Calculated properties

At the LDA+SOC level, SrAgCu₂ [R-3m] shows a N(E) within ~0.2 eV of E_F of 0.397 states/eV per atom and an average Fermi velocity of 7.094 10⁵ m/s.